Simulation summary

According to HSE06, Ti6C3N2 [C2/m] (-3% biaxial strain in the (010) plane, other dimensions held) has a computed electronic band gap of 0.00 eV. At the rVV10 level, Ge₂H₆O₂S [Cmcm] (remark: without LO-TO splitting) shows a maximum zone-center phonon frequency (no LO-TO splitting) of 2126 cm⁻¹.